We ran DFT-LDA on substitutional zinc in face-centered cubic Cu (1 in every 27 substituted) (remark: doubtful: it includes the strain energy of another functional's geometry) and found that its energy of substitution is -0.5 eV.
When Co<sub>2</sub>NiSi<sub>6</sub> (100) in Immm, No. 71 (thickness t = 7.5 Å) is calculated with MACE-MPA-0 (machine-learned potential), the surface formation energy is 1.5 J/m².